Computed values

rVV10 run on monoclinic CI₂OS (P2₁/c) finished: lowest Γ-point phonon frequency excluding acoustic modes (imaginary reported as negative) = 18.81 1/cm
r2SCAN run on hexagonal TiW₂ (P6₃/mmc) finished: bulk modulus = 226 GPa